Relaxed structures from a DFT study of gaseous Cu(thd)2; name: bis(2,2,6,6-tetramethyl-3,5-heptanedionato)copper

They can include metastable forms and fragments. An ion may have rearranged or come apart. Learned potentials proposed many of the starting structures.

The neutral form of Cu(thd)2 (22 C, 1 Cu, 38 H and 4 O atoms, doublet), relaxed in ωB97X-D3(BJ):
65
pbc="F F F"
Cu 0 0 0
C -4.17 0.676 1.893
C -3.977 -0.715 1.261
C -3.595 -1.732 2.353
C -5.284 -1.155 0.59
C -2.791 -0.618 0.286
O -1.704 -0.254 0.837
C -2.935 -0.912 -1.081
C -1.879 -0.837 -2.005
C -2.085 -1.171 -3.493
C -1.699 0.08 -4.304
C -3.524 -1.575 -3.834
C -1.131 -2.328 -3.842
O -0.688 -0.498 -1.717
H -3.249 1.005 2.395
H -4.984 0.643 2.634
H -4.433 1.423 1.127
H -4.401 -1.801 3.101
H -3.442 -2.734 1.921
H -2.668 -1.428 2.86
H -5.602 -0.446 -0.189
H -5.194 -2.154 0.137
H -6.084 -1.202 1.346
H -3.912 -1.213 -1.441
H -2.362 0.927 -4.062
H -1.789 -0.128 -5.382
H -0.664 0.38 -4.088
H -3.594 -1.797 -4.911
H -4.239 -0.768 -3.613
H -3.836 -2.477 -3.286
H -0.09 -2.054 -3.621
H -1.213 -2.573 -4.913
H -1.383 -3.233 -3.265
C 3.592 1.75 -2.345
C 3.975 0.724 -1.263
C 4.164 -0.662 -1.907
C 5.283 1.156 -0.591
C 2.79 0.621 -0.287
O 1.703 0.259 -0.838
C 2.936 0.909 1.081
C 1.88 0.832 2.006
C 2.087 1.161 3.495
C 3.527 1.562 3.837
C 1.699 -0.091 4.303
C 1.136 2.32 3.847
O 0.689 0.495 1.718
H 3.441 2.749 -1.904
H 4.397 1.825 -3.094
H 2.664 1.452 -2.853
H 3.242 -0.986 -2.41
H 4.978 -0.623 -2.649
H 4.429 -1.416 -1.148
H 5.601 0.44 0.183
H 6.082 1.207 -1.347
H 5.197 2.152 -0.13
H 3.913 1.208 1.441
H 3.598 1.781 4.914
H 4.24 0.754 3.613
H 3.84 2.465 3.291
H 2.361 -0.938 4.059
H 0.663 -0.388 4.086
H 1.79 0.114 5.381
H 1.218 2.561 4.919
H 1.389 3.226 3.272
H 0.094 2.048 3.625

The cation of Cu(thd)2 (22 C, 1 Cu, 38 H and 4 O atoms, charge +1, triplet), relaxed in ωB97X-D3(BJ):
65
pbc="F F F"
Cu -0.128 -0.049 -0.052
C -4.886 -2.491 0.32
C -3.586 -2.105 1.035
C -3.913 -1.217 2.251
C -2.857 -3.381 1.499
C -2.619 -1.322 0.14
O -1.524 -0.995 0.725
C -2.928 -1.004 -1.191
C -2.08 -0.291 -2.051
C -2.469 0.03 -3.498
C -2.445 1.562 -3.657
C -3.856 -0.501 -3.878
C -1.407 -0.608 -4.415
O -0.923 0.154 -1.718
H -5.45 -1.606 -0.014
H -5.529 -3.048 1.018
H -4.701 -3.14 -0.549
H -4.588 -1.758 2.931
H -3.001 -0.952 2.805
H -4.416 -0.287 1.94
H -2.595 -4.022 0.642
H -1.936 -3.135 2.046
H -3.515 -3.959 2.166
H -3.884 -1.331 -1.581
H -3.183 2.041 -2.994
H -2.697 1.829 -4.695
H -1.45 1.969 -3.425
H -4.07 -0.235 -4.925
H -4.65 -0.059 -3.256
H -3.914 -1.597 -3.797
H -0.404 -0.22 -4.189
H -1.641 -0.378 -5.466
H -1.392 -1.704 -4.302
C 3.786 3.453 -0.346
C 3.549 2.097 -1.043
C 3.02 2.32 -2.463
C 4.858 1.28 -1.086
C 2.525 1.315 -0.234
O 1.456 0.966 -0.75
C 2.836 0.99 1.163
C 1.964 0.228 2.064
C 2.445 -0.044 3.481
C 3.766 -0.838 3.403
C 1.386 -0.855 4.236
C 2.674 1.312 4.183
O 0.861 -0.188 1.687
H 4.214 3.347 0.663
H 4.501 4.039 -0.943
H 2.854 4.034 -0.272
H 2.08 2.89 -2.456
H 3.764 2.884 -3.044
H 2.831 1.365 -2.976
H 4.7 0.293 -1.549
H 5.596 1.823 -1.696
H 5.304 1.134 -0.09
H 3.79 1.337 1.559
H 4.104 -1.066 4.425
H 3.63 -1.793 2.872
H 4.575 -0.275 2.911
H 1.196 -1.821 3.745
H 0.431 -0.314 4.294
H 1.739 -1.049 5.259
H 2.991 1.126 5.22
H 3.463 1.913 3.704
H 1.749 1.908 4.216

The anion of Cu(thd)2 (22 C, 1 Cu, 38 H and 4 O atoms, charge -1, singlet), relaxed in ωB97X-D3(BJ):
65
pbc="F F F"
Cu -0.073 0.031 0.177
C -4.012 -1.855 2.154
C -3.711 -2.365 0.734
C -2.976 -3.714 0.818
C -5.034 -2.56 -0.019
C -2.732 -1.348 0.076
O -1.66 -1.193 0.706
C -3.101 -0.701 -1.129
C -2.309 0.242 -1.834
C -2.849 0.861 -3.158
C -2.891 2.387 -2.963
C -4.241 0.37 -3.575
C -1.839 0.513 -4.265
O -1.174 0.652 -1.503
H -3.075 -1.708 2.71
H -4.644 -2.577 2.7
H -4.542 -0.889 2.119
H -3.595 -4.461 1.345
H -2.752 -4.1 -0.19
H -2.024 -3.594 1.355
H -5.602 -1.619 -0.094
H -4.87 -2.943 -1.038
H -5.662 -3.291 0.518
H -4.069 -0.949 -1.55
H -3.612 2.661 -2.175
H -3.194 2.89 -3.898
H -1.9 2.758 -2.661
H -4.54 0.86 -4.518
H -5.002 0.61 -2.815
H -4.255 -0.718 -3.742
H -0.834 0.857 -3.983
H -2.129 0.99 -5.218
H -1.794 -0.577 -4.424
C 4.19 -1.033 -1.785
C 4.167 -1.157 -0.252
C 3.968 -2.63 0.141
C 5.506 -0.663 0.312
C 2.919 -0.373 0.253
O 1.833 -0.788 -0.211
C 3.089 0.707 1.158
C 2.048 1.506 1.69
C 2.392 2.66 2.678
C 3.887 2.816 2.984
C 1.637 2.379 3.988
C 1.868 3.964 2.053
O 0.823 1.39 1.451
H 4.334 0.017 -2.091
H 5.014 -1.633 -2.211
H 3.237 -1.382 -2.208
H 3.012 -3.002 -0.254
H 4.789 -3.253 -0.258
H 3.952 -2.745 1.238
H 5.54 -0.745 1.41
H 6.329 -1.273 -0.097
H 5.699 0.387 0.041
H 4.102 0.94 1.467
H 4.036 3.653 3.688
H 4.305 1.909 3.447
H 4.468 3.035 2.074
H 1.998 1.448 4.456
H 0.561 2.263 3.789
H 1.783 3.206 4.705
H 2.017 4.813 2.743
H 2.397 4.188 1.112
H 0.796 3.872 1.825
